DFT results

Co1 Mn9 Pt2 (P-3m1, #164) / AM05 (remark: not the ground state) / net spin moment 0.25 μB/atom
CrSe2 (Cmcm) / rVV10 / net spin moment 0.00 μB/atom